[r2SCAN+U] Cl8PuU in I-4: magnetic moment = 0.6 μB/atom
[r2SCAN+U] AlCoNiO4 in Imma: magnetic moment = 0.0 μB/atom
[DFT-PBE] MgOs2Si2 in I4/mmm: magnetic moment = 0.0 μB/atom
[DFT-PBE] F6PdSn in R-3: magnetic moment = 0.0 μB/atom
[DFT-PBE] Mo2N3Ta in Pmn21: magnetic moment = 0.0 μB/atom
[r2SCAN+rVV10] RaAgF6 in P-1: magnetic moment = 0.0 μB/atom
[r2SCAN+U] F12Fe3Ni2 in P2: magnetic moment = 0.6 μB/atom
[r2SCAN+U] F11K4Mn3 in P4mm: magnetic moment = 0.2 μB/atom